## MnCr₄Nb₅ (space group P4/mmm, #123)
r2SCAN + spin-orbit coupling results
magnetocrystalline anisotropy constant: 0.18 MJ/m³
magnetic anisotropy energy (MAE): 0.041 meV per magnetic atom
μ₀H_a: 1.9 T
dimensionless magnetic hardness (κ): 2.03
upper bound on (BH)_max: 11 kJ/m³

## Sr₇ZrB₆O₁₈ (space group R-3, #148), substitutional Nb on the Zr site (Nb_Zr)
r2SCAN with HSE06 band edges results
(+/0) donor level above the valence band: 3.54 eV
(+/0) donor level below the conduction band: 2.33 eV
(0/-) acceptor level above the valence band: 4.45 eV
(0/-) acceptor level below the conduction band: 1.42 eV
(-/2-) double acceptor level above the valence band: 5.27 eV
(-/2-) double acceptor level below the conduction band: 0.59 eV

## Au₂Cu₆Mn (space group C2/m, #12)
DFT-r2SCAN results
abs(CQ) for Au: 74.4 MHz
highest nuclear quadrupole resonance frequency of gold: 40.5 MHz

## AuCsTe (space group Pmma, #51)
r2SCAN+rVV10 results
abs(CQ) for Au: 591 MHz
highest nuclear quadrupole resonance frequency of gold: 300 MHz

## AuSbO3 (space group C2/m), Fe on Sb's site, in equilibrium with the phases into which the crystal would decompose
r2SCAN with HSE06 band edges results
remark: The perfect crystal gains by a distortion that a defect or a carrier set off in another calculation, so it is probably unstable at 0 K, and these numbers are for the undistorted form
formation energy E_f of the defect with charge 0 for a Fermi level at the top of the valence band: 0.85 eV
formation energy E_f of the defect with charge -1 for a Fermi level at the top of the valence band: 1.08 eV
formation energy E_f of the defect with charge -2 for a Fermi level at the top of the valence band: 2.41 eV

## C15 V₂Ta (space group Fd-3m, #227)
PBE0 results
ΔEf: -0.17 eV atom⁻¹

## TiC2N6H12F6 (space group C2/m)
r2SCAN+rVV10 results
rms vibrational amplitude of titanium along a single axis at T = 298 K: 0.139 Å
rms vibrational amplitude of carbon along a single axis at T = 298 K: 0.150 Å
rms vibrational amplitude of nitrogen along a single axis at T = 298 K: 0.176 Å
rms vibrational amplitude of hydrogen along a single axis at T = 298 K: 0.213 Å
rms vibrational amplitude of fluorine along a single axis at T = 298 K: 0.179 Å

## ZnZrNb2O8 (space group P2), V on Zr's site
r2SCAN with HSE06 band edges results
photoluminescence linewidth at 300 K for recombination of a valence-band hole with the defect in charge state 0: 0.62 eV

## V6FePt (space group Pm-3)
DFT-r2SCAN results
mean spins by Hirshfeld partitioning (Fe): 1.95 μB

## Zn7P10 (space group Fdd2), electrons
HSE06 + spin-orbit coupling results
(S²σ/τ)_max at T = 600 K: 20 ×10¹⁰ W/(m K² s)
(S²σ/τ)_max at T = 900 K: 30 ×10¹⁰ W/(m K² s)

## ZnPtMg₂Ba (space group I4mm, #107)
DFT-r2SCAN results
electric field gradient (EFG) Vzz at platinum nuclei: -18.3 ×10²¹ V/m²
Pt-site field-gradient asymmetry parameter: 0.00

## vertical antimonene/BiClTe heterostructure of monolayers
HSE06 with a spin-orbit shift results
computed energy gap of the bottom layer: 1.337 eV
computed energy gap of the top layer: 1.466 eV

## GaAs(111)B (F-43m) on top of AlAs(111)A (F-43m), coincidence cell 3
r2SCAN+rVV10 with HSE06 band edges results
remark: not checked against measurements
conduction band discontinuity ΔEc (positive if higher in the film): -0.05 eV
observed: the interface of GaAs with AlAs: conduction band offset 0.29 eV (AlAs's edge is the higher, 300 K)

## TcAuAl2 (space group P4/mmm), 197Au Mössbauer spectrum
DFT-r2SCAN results
gold quadrupole splitting Δ: 3.61 mm/s
electric field gradient (EFG) Vzz at gold nuclei: 34.0 ×10²¹ V/m²
Au-site field-gradient asymmetry parameter: 0.00

## NaV(SO4)2 (space group C2/m), at 300 K
r2SCAN+U results
phonon thermal conductivity: 2.3 W m-1 K-1
κL (isotopically pure): 2.3 W m-1 K-1
phonon thermal conductivity κph in grains of size 100 nm: 2.1 W m-1 K-1
lattice thermal diffusivity: 1.0 mm²/s
heat-capacity-weighted mean anharmonic linewidth relative to frequency (%): 4.0

## OsCsCl₆ (space group R-3m, #166)
r2SCAN+rVV10 results
electric field gradient (EFG) Vzz at osmium nuclei: 1.16 ×10²¹ V/m²
Os-site field-gradient asymmetry parameter: 0.00

## PuFeKS₃ (space group P2₁/m, #11)
r2SCAN+rVV10 shifted to the HSE06 gap results
direct contribution to the absorption coefficient at 589 nm: 14 per μm

## Au₂AgCs₆Br₃ (space group C2/m, #12)
r2SCAN+rVV10 results
electric field gradient (EFG) Vzz at gold nuclei: 0.99 ×10²¹ V/m²
Au-site field-gradient asymmetry parameter: 0.02
abs(CQ) for Au: 13.1 MHz
highest nuclear quadrupole resonance frequency of gold: 6.53 MHz

## IrNiFeMo (space group I-4m2, #119)
r2SCAN + spin-orbit coupling results
mL(Mo) with spins along the c direction: 0.014 Bohr magnetons
mL(Ni) with spins along the c direction: -0.007 Bohr magnetons
orbital magnetic moment of molybdenum with spins along [110]: 0.008 Bohr magnetons
orbital magnetic moment of iron with spins along [110]: 0.073 Bohr magnetons

## 2H-chromium diselenide
r2SCAN + spin-orbit coupling results
magnetocrystalline anisotropy constant: -1.52 MJ/m³
magnetic anisotropy energy (MAE): -0.57 meV per magnetic atom

## Li2UBr6 (space group P-31c)
r2SCAN+rVV10 results
average Li Bader charge: 0.91 e
average U Bader charge: 2.22 e
average Br Bader charge: -0.67 e

## Pnnm Bi2O2S(110) on R-3m CaUO4(01-12)
r2SCAN+rVV10 with HSE06 band edges results
remark: this method missed its lab check
conduction band discontinuity ΔEc (positive if higher in the film): -0.05 eV

## VNbCTe₂ (space group P3m1, #156)
r2SCAN+rVV10 results
universal anisotropic index: 2.6

## La2CoSn2 (space group C2/m)
DFT-r2SCAN results
Neel temperature: 98 K
magnetic transition temperature from mean-field theory (MFT): 128 K
Curie–Weiss temperature: 8.7 K
bandwidth of the spin-wave dispersion: 105 meV
spin-wave velocity vsw (maximum): 38 km s⁻¹